First-principles data

1. CaRhCuGe2 (I-4m2): DFT (r2SCAN) spectral width of the indefinite-permittivity range 0.00 eV, ⟨ε<sub>2</sub>^inter⟩ (800–2500 nm) 30
2. Ca<sub>2</sub>MgCl<sub>6</sub> (C2/m): r2SCAN+rVV10 electron effective mass along the b axis 0.53 m_e, conduction-band effective mass at 4° from the a axis 1.7 m_e, electron m* at 4° relative to the a–b plane normal 9.3 m_e
3. Ca<sub>3</sub>Pd<sub>4</sub>Si<sub>2</sub> (C2/m): DFT (r2SCAN) second-order elastic constant C<sub>46</sub> 13.5 GPa
4. KPbAcCl<sub>6</sub> (P4<sub>2</sub>nm): r2SCAN+rVV10 principal component of the electric field gradient at the actinium site 13.0 ×10²¹ V/m², actinium electric field gradient (EFG) asymmetry parameter 0.91
5. La<sub>8</sub>Co<sub>3</sub>Ru (Cm): DFT (r2SCAN) net magnetization 0.00 Bohr magnetons per atom
6. vanadyl phosphate (VO(PO<sub>4</sub>)) (C2/c): DFT (r2SCAN) electron DOS effective mass 2.4 m_e, effective conduction band density of states (300 K) 9.3e+19 cm^-3, energy distance from the lowest conduction band to the next 0.18 eV, hole effective mass m<sub>h</sub>* 3.2 m_e, hole DOS mass m<sub>dh</sub> 9.0 m_e, effective density of states for holes at room temperature 6.8e+20 cm^-3
7. Y2Ga9Sn (P4/mmm): DFT (r2SCAN) interband part of Im ε(ω) at a photon energy of 0.5 eV 155, interband part of Im ε(ω) at a photon energy of 0.75 eV 117, interband part of Im ε(ω) at a photon energy of 1 eV 75, interband part of Im ε(ω) at a photon energy of 1.25 eV 73, interband part of Im ε(ω) at a photon energy of 1.5 eV 57, interband part of Im ε(ω) at a photon energy of 2 eV 29
8. PdPt (I41/amd): DFT (r2SCAN) Pd 4d PDOS per atom integrated over occupied states 9.2, mean energy of the filled palladium 4d states measured from the Fermi level -2.83 eV, Pt 5d PDOS per atom integrated over occupied states 8.9, mean energy of the filled platinum 5d states measured from the Fermi level -3.18 eV
9. Tl<sub>2</sub>Co(H<sub>2</sub>P<sub>2</sub>O<sub>7</sub>)<sub>2</sub>·2H<sub>2</sub>O (P-1): r2SCAN+U average Bader volume per Tl atom 31.0 Å^3, average Bader volume per Co atom 9.2 Å^3, average Bader volume per H atom 1.5 Å^3, average Bader volume per P atom 2.9 Å^3, average Bader volume per O atom 16.8 Å^3
10. Sc<sub>11</sub>Fe<sub>4</sub>Ga<sub>9</sub> (Cmmm): DFT (r2SCAN) mean atomic volume 17.6 Å³ per atom
11. Pb<sub>3</sub>CdF<sub>8</sub> (Pm-3m): DFT (r2SCAN) electron DOS effective mass 1.4 m_e, effective conduction band density of states (300 K) 4e+19 cm^-3, energy distance from the lowest conduction band to the next 0.79 eV, hole effective mass m<sub>h</sub>* 5.4 m_e, hole DOS mass m<sub>dh</sub> 11 m_e, effective density of states for holes at room temperature 8.9e+20 cm^-3
12. Rb<sub>3</sub>AgNp<sub>2</sub>S<sub>6</sub> (C2/m): r2SCAN+rVV10 shifted to the HSE06 gap calculated absorption edge offset above E<sub>g</sub> 0.01 eV, direct absorption onset at α = 10 μm⁻¹ 2.53 eV, direct absorption coefficient at 589 nm 0.00 per μm, theoretical maximum power conversion efficiency of a 0.5 μm thick solar cell from direct absorption 19.6 %
13. Y<sub>6</sub>Ni<sub>2</sub>Te (Immm): DFT (r2SCAN) bare intraband plasma frequency ħω_p 1.58 eV, minimum unscreened plasma energy over polarizations 1.28 eV, lowest plasmon energy 13.76 eV, LSPR quality factor −ε′/ε″ (λ = 633 nm) 0.03, percentage of solar radiation absorbed by an opaque slab 45 %, daylight transmission at 10 nm thickness 32 %
14. ZrRh<sub>5</sub>In<sub>2</sub> (I4/mmm): DFT (r2SCAN) NN Rh–In separation 2.77 angstrom, distance between nearest rhodium atoms 2.77 angstrom, NN Zr–Rh separation 2.77 angstrom
15. FrNb<sub>3</sub>O<sub>8</sub> (Cmcm): DFT (r2SCAN) heat of formation -2.84 eV atom⁻¹
16. Sc<sub>2</sub>Ni<sub>4</sub>P<sub>3</sub> (P-62m): DFT (r2SCAN) NN Ni–P separation 2.13 angstrom, NN Sc–P separation 2.55 angstrom
17. Np<sub>2</sub>AsH<sub>2</sub>Se (P-3m1): DFT (r2SCAN) mean energy of the filled arsenic 4p states measured from the Fermi level -1.93 eV, H 1s PDOS per atom integrated over occupied states 1.0, mean energy of the filled hydrogen 1s states measured from the Fermi level -3.64 eV, Se 4p PDOS per atom integrated over occupied states 4.3, mean energy of the filled selenium 4p states measured from the Fermi level -3.09 eV
18. Ta<sub>2</sub>CuGa<sub>3</sub> (P6<sub>3</sub>/mmc): DFT (r2SCAN) Ga 4p PDOS per atom integrated over occupied states 2.4, mean energy of the filled gallium 4p states measured from the Fermi level -4.72 eV
19. Na<sub>2</sub>MnNp<sub>2</sub>S<sub>6</sub> (C2/m): hybrid DFT (HSE06) calculated minimum vertical gap between the valence and conduction bands 2.08 eV
20. NaBi<sub>2</sub>FeO<sub>6</sub> (R3): r2SCAN+U bulk modulus divided by modulus of rigidity 2.23, compressional wave velocity 4.88 km/s, transverse sound velocity 2.59 km/s, average elastic wave velocity v<sub>m</sub> 2.89 km/s, T<sub>D</sub> 361 K, κ<sub>ph</sub>,min 0.99 W/m-K
21. Y<sub>2</sub>Ru<sub>3</sub>Rh (R-3m): DFT (r2SCAN) ħω_p 3.63 eV, r.m.s. Fermi speed 3.28 ×10⁵ m/s, ρ<sub>0λ</sub> product 14.1 ×10⁻¹⁶ Ω m², lowest free-carrier plasma energy 2.78 eV, largest principal value of ω<sub>p</sub> 3.99 eV, ρλ product along the best axis 12.1 ×10⁻¹⁶ Ω m²
22. Cs<sub>2</sub>KNpF<sub>6</sub> (R-3m): r2SCAN+U heat of formation -3.40 eV atom⁻¹
23. Bi4Co6O19 (R3): r2SCAN+U net magnetization 0.28 Bohr magnetons per atom
24. Ti<sub>2</sub>NiRu (P4/mmm): DFT (r2SCAN) mean atomic volume 13.9 Å³ per atom
25. Ba3ZnPtO6 (R-3c): r2SCAN shifted to the HSE06 gap direct absorption onset at α = 1 μm⁻¹ 4.44 eV, calculated absorption edge offset above E<sub>g</sub> 0.12 eV, direct absorption onset at α = 10 μm⁻¹ 5.40 eV, direct absorption coefficient at 589 nm 0.00 per μm, theoretical maximum power conversion efficiency of a 0.5 μm thick solar cell from direct absorption 0.0 %
26. HfOsSi (P-62m): DFT (r2SCAN) worst-axis ρ<sub>0λ</sub> 35.2 ×10⁻¹⁶ Ω m²
27. monoclinic C5H4CoNO3P (P21/c): r2SCAN+rVV10 principal component of the electric field gradient at the nitrogen site -6.30 ×10²¹ V/m², nitrogen electric field gradient (EFG) asymmetry parameter 0.18, abs(C<sub>Q</sub>) for N 3.11 MHz, highest ν<sub>NQR</sub>(N) 2.47 MHz, principal component of the electric field gradient at the cobalt site -7.41 ×10²¹ V/m², cobalt electric field gradient (EFG) asymmetry parameter 0.63
28. Y<sub>5</sub>Ru<sub>2</sub>Sb (I4/mcm), 121Sb Mössbauer spectrum: DFT (r2SCAN) Sb isomer shift δ (vs. InSb) 1.43 mm/s, signed quadrupole coupling constant (QCC) of Sb 0.11 mm/s, principal component of the electric field gradient at the antimony site -0.25 ×10²¹ V/m², antimony electric field gradient (EFG) asymmetry parameter 0.00
29. LaMnAgGe<sub>2</sub> (I-4m2): DFT (r2SCAN) saturation magnetisation μ_0M_s 0.47 T, degree of spin polarisation at the Fermi energy -41 %
30. La<sub>4</sub>IrIn<sub>3</sub> (P4/mmm): DFT (r2SCAN) mean atomic volume 28.8 Å³ per atom
31. monoclinic KBiP4O12 (No. 14): DFT (r2SCAN) average Bader volume per K atom 21.2 Å^3, average Bader volume per Bi atom 16.3 Å^3, average Bader volume per P atom 2.9 Å^3, average Bader volume per O atom 16.0 Å^3
32. CuAgIn4 (I4/mcm): DFT (r2SCAN) bare intraband plasma frequency ħω_p 6.63 eV, minimum unscreened plasma energy over polarizations 6.34 eV, lowest plasmon energy 11.20 eV, LSPR quality factor −ε′/ε″ (λ = 633 nm) 1.1, percentage of solar radiation absorbed by an opaque slab 19 %, daylight transmission at 10 nm thickness 14 %